Computed values

| formula | space group | case | functional | remark | result |
|---|---|---|---|---|---|
| InZnBr3 | P1, No. 1 | neutral Zn-on-In antisite defect (Zn_In) (site 2 of 2), 30-atom cell | MS-B86bl | - | net spin moment of the cell 1 μB; largest spin moment on one atom 0.362 μB |
| Sb4Te3 | R-3m | Mn substituting for Sb (site 4 of 4), 3.12% Mn | r2SCAN+rVV10 | doubtful: the moment doesn't fit the electron count, so bands are partly filled on this k-mesh | net spin moment of the cell 4.937 μB; largest spin moment on one atom 4.516 μB |
| W2Fe3Al2 | R3m | Mn substituting for Fe (site 1 of 3), 1 in 12 | r2SCAN meta-GGA | doubtful | net spin moment of the cell 1 μB; largest spin moment on one atom 1.665 μB |
| Ba3RhC3N3 | P63/m, No. 176 | Al-for-C substitution (Al_C), 1 in 12 | AM05 | doubtful: the moment doesn't fit the electron count, so bands are partly filled on this k-mesh | net spin moment of the cell 0.640 μB; largest spin moment on one atom 0.013 μB |
| BiAlF6 | R-3, No. 148 | Hf-for-Bi substitution (Hf_Bi), 1 in 4 | DFT (PBEsol) | - | net spin moment of the cell 1 μB; largest spin moment on one atom 0.072 μB |
| CdCN2 | R-3m, No. 166 | Ir-for-Cd substitution (Ir_Cd), 1 in 8 | r2SCAN+rVV10 | doubtful: the moment doesn't fit the electron count, so bands are partly filled on this k-mesh | net spin moment of the cell 0.556 μB; largest spin moment on one atom 0.210 μB |
| Rb2PdSSe | Imm2, No. 44 | neutral Pd monovacancy (V_Pd), 35-atom cell | r2SCAN+D3(BJ) | doubtful: the run may have ended in a false, metastable or unconverged electronic or spin state | net spin moment of the cell 2 μB |
| TaMoSe2Te2 | P3m1 | neutral Mo vacancy (next to 6 Te), 36-atom cell | DFT (PBEsol) | doubtful | net spin moment of the cell 0.000 μB; largest spin moment on one atom 0.000 μB |
| Y6NiI10 | P-1, No. 2 | Te-for-I substitution (Te_I) (site 2 of 5), 10% Te | DFT (PBEsol) | - | net spin moment of the cell 1 μB; largest spin moment on one atom 0.071 μB |
| GdZnAsO | P4/nmm | neutral As-on-Gd antisite, 32-atom cell | PBEsol+SOC | doubtful | net spin moment of the cell 48.68 μB; largest spin moment on one atom 6.717 μB; largest orbital moment on one atom, in size 0.041 μB |
| macedonite (PbTiO3) | - | vanadium-for-Ti substitution, 8.33% V | r2SCAN+rVV10 | doubtful: it relaxed to a cell whose proportions differ from the given one's by over 8% | net spin moment of the cell 1 μB; largest spin moment on one atom 0.743 μB |
| CaV2O6 | C2/m, No. 12 | Ge-for-O substitution (Ge_O) (site 3 of 3), 1 in 18 | MVS | - | net spin moment of the cell 3.989 μB |
| rhombohedral Ba2BiTaO6 | - | Sn-for-Ta substitution (Sn_Ta), 1 in 4 | r2SCAN+D3(BJ) | doubtful | net spin moment of the cell 1 μB |
| α-MoO3 | Pnma | Fe substituting for Mo, 25% Fe | r2SCAN+rVV10 | - | net spin moment of the cell 2 μB; largest spin moment on one atom 1.379 μB |
| WO3 | P-421m | Pd substituting for W, 1 in 8 | optB88-vdW | doubtful: the moment doesn't fit the electron count, so bands are partly filled on this k-mesh | net spin moment of the cell 1.816 μB; largest spin moment on one atom 0.642 μB |
| Sr4HgSn2 | R-3m, No. 166 | Al-for-Sn substitution (Al_Sn), 1 in 8 | r2SCAN+rVV10 | doubtful | net spin moment of the cell 0.998 μB; largest spin moment on one atom 0.304 μB |
| Ca6RuO8 | I4/mmm, No. 139 | neutral Ru-on-Ca antisite defect (Ru_Ca), 30-atom cell | r2SCAN meta-GGA | - | net spin moment of the cell 4 μB; largest spin moment on one atom 1.279 μB |
| VTe2H | R3m, No. 160 | neutral vanadium monovacancy (v_V), 28-atom cell | r2SCAN+D3(BJ) | doubtful: the moment doesn't fit the electron count, so bands are partly filled on this k-mesh | net spin moment of the cell 2.714 μB; largest spin moment on one atom 0.464 μB |
| CsGdZnTe3 | Cmcm, No. 63 | P-for-Te substitution (P_Te) (4-fold site), 1 in 18 | r2SCAN meta-GGA | - | net spin moment of the cell 41 μB; largest spin moment on one atom 7.041 μB |
| Cd2ZnS3 | Cm, No. 8 | neutral Zn monovacancy (V_Zn) (site 2 of 2), 36-atom cell | DFT (PBEsol) | doubtful: the moment doesn't fit the electron count, so bands are partly filled on this k-mesh | net spin moment of the cell 0.501 μB; largest spin moment on one atom 0.100 μB |
| CaCoOS | Cmc21, No. 36 | neutral interstitial Co (Co_i), 32-atom cell | Hartree-Fock | - | net spin moment of the cell 3 μB; largest spin moment on one atom 2.737 μB |
| B20 CoSi | P213, No. 198 | Ni-for-Si substitution (Ni_Si), 1 in 16 | DFT (PBEsol) | doubtful: the moment doesn't fit the electron count, so bands are partly filled on this k-mesh | net spin moment of the cell 2.22 μB; largest spin moment on one atom 0.345 μB |
| B8 BaO | - | W-for-Ba substitution (W_Ba), 1 in 18 | r2SCAN meta-GGA | doubtful: the moment doesn't fit the electron count, so bands are partly filled on this k-mesh | net spin moment of the cell 2.724 μB; largest spin moment on one atom 1.245 μB |
| perovskite KVF3 | Pm-3m | Rb substitutional on K, 1-in-8 replacement | vdW-DF-C09 | not the ground state | net spin moment of the cell 24 μB; largest spin moment on one atom 2.686 μB |